Computed values

CdAu₂SiSeS₂Te (Cm) was studied in TPSS (remark: doubtful: it includes the strain energy of another functional's geometry), where its formation energy equals -0.17 eV/atom.
HgSb₂Se₂Cl₂ (C2/m) (+1.6% biaxial strain in the (001) plane) was studied in optB88-vdW, where its computed smallest direct gap equals 0.295 eV.
AlGa₃PN₃ (Pm) was studied in HSE06, where its volume equals 13.1 Å³/atom.
the Co-Au-Cu-Sn compound CoAu₂CuSn₂ (Immm) was studied in PBEsol (remark: not the ground state), where its formation energy equals -0.04 eV/atom.